DFT results

According to TASK, trigonal Al₆PSb₅ (P3m1) has an electron effective mass m* of 0.24 m₀.
According to vdW-DF, trigonal HfPtSe₆Sn (P312) has an electron effective mass m* of 0.61 m₀.
According to optB88-vdW, monoclinic BiCa₂Cd₂P₂SbSr₂ (Cm) has an electron effective mass m* of 0.10 m₀.
At the r2SCAN level, trigonal H₆Rb₂Sn (P3̄m1) shows an electron effective mass m* of 0.40 m₀.
According to r2SCAN, trigonal CsKRb₂Te₂ (P3̄m1) has an electron effective mass m* of 0.26 m₀.
At the r2SCAN level, Au3VSSe3 (R3m) shows an electron effective mass m* of 1.70 m₀.
According to r2SCAN, rhombohedral AlGa₃Mg₂O₈ (R3m) has an electron effective mass m* of 0.31 m₀.
At the HSE06 level, rhombohedral Cd₄HgSTe₄ (R3m) shows an electron effective mass m* of 0.08 m₀.
At the TASK level, rhombohedral HfO₃Zn (R3̄) shows an electron effective mass m* of 1.72 m₀.
At the r2SCAN level, cubic AuHfIn (F4̄3m) shows an electron effective mass m* of 0.36 m₀.
At the PBEsol level, tetragonal CsO₂RbZn (I4mm) shows an electron effective mass m* of 0.52 m₀.
According to r2SCAN, KNaCu2TeSe (C2/m) has an electron effective mass m* of 0.13 m₀.
At the AK13 level, NaAlSbH (R3m) shows an electron effective mass m* of 0.37 m₀.
According to r²SCAN+rVV10, cubic CdIn₄MgO₈ (F4̄3m) has an electron effective mass m* of 0.23 m₀.
According to rVV10, monoclinic SSb₄SeTe₄ (Cm) (remark: doubtful: the gap is so narrow that the bands may be inverted) has an electron effective mass m* of 0.21 m₀.
At the r²SCAN+rVV10 level, Pt3S4TeSe (Cm) (remark: doubtful: the gap is so narrow that the bands may be inverted) shows an electron effective mass m* of 0.31 m₀.
According to r2SCAN, rhombohedral Pb₅S₃Se₃Zn (R3) has an electron effective mass m* of 0.55 m₀.
According to PBEsol, RaPbSe2 (R-3m) has an electron effective mass m* of 0.21 m₀.
According to PBEsol, tetragonal KOSbSr₂ (P4/mmm) has an electron effective mass m* of 0.14 m₀.
At the PBEsol level, monoclinic magnesium tin nitride (Cm) shows an electron effective mass m* of 0.11 m₀.
According to optB88-vdW, orthorhombic As₅GaY₄ (Imm2) has an electron effective mass m* of 0.35 m₀.
According to TASK, rhombohedral CuSSbSi (R3m) has an electron effective mass m* of 0.25 m₀.
According to HSE06, SrMn2F6 (P-31m) has an electron effective mass m* of 0.54 m₀.
At the rVV10 level, orthorhombic Cl₃KZn (Cmc2₁) shows an electron effective mass m* of 0.46 m₀.